HSE06 predicts that V_N near the a-Al<sub>2</sub>O<sub>3</sub>/a-Si<sub>3</sub>N<sub>4</sub> interface (at a depth of 0.2 Å in amorphous Si<sub>3</sub>N<sub>4</sub> from interface 2, with 2 Al and 2 Si nearest neighbors) (remark: one site in one model; a metastable level; the defect moves or rebonds away from this site; includes a wider rearrangement of the stack; this method missed its lab check) has a +2/+1 CTL referenced to the VBM of amorphous Si<sub>3</sub>N<sub>4</sub> of 0.93 eV, an E<sub>CBM</sub>(a-Si<sub>3</sub>N<sub>4</sub>) − ε(+2/+1) of 3.52 eV, a +2/+1 CTL referenced to the VBM of amorphous Al<sub>2</sub>O<sub>3</sub> of 3.07 eV and an E<sub>CBM</sub>(a-Al<sub>2</sub>O<sub>3</sub>) − ε(+2/+1) of 2.37 eV.
HISS predicts that a Si dangling bond (backed by three N) near the interface of SiO2 on Si3N4 (2.0 Å into the a-Si<sub>3</sub>N<sub>4</sub> from interface 1) (remark: one site in one model; the same calculation in HSE06 missed its lab check) has a +1/0 CTL referenced to the VBM of amorphous Si<sub>3</sub>N<sub>4</sub> of 1.52 eV and a 0/-1 CTL referenced to the VBM of amorphous Si<sub>3</sub>N<sub>4</sub> of 3.42 eV.